Calculated properties

PBEsol on HSE06 geometries predicts that Si on Al's site next to Ti on Al's site in wurtzite AlN in P63mc (charge +1, spin 1/2, about C1 symmetry, nucleus: Al with 4 N at 1.86 to 1.95 Å, 3.15 Å from the atom with the most spin) has a ²⁷Al C_Q of 4.58 MHz and an atomic spin population (Voronoi partitioning) of 0.005 electrons. PBEsol on HSE06 geometries gives Ca replacing Al in α-Al2O3 in R-3c (charge 0, spin 1/2, about C1 symmetry, nucleus: Al with 6 O at 1.80 to 2.03 Å, 1.96 Å from the atom with the most spin) a ²⁷Al C_Q of 4.91 MHz and an atomic spin population (Voronoi partitioning) of -0.005 electrons.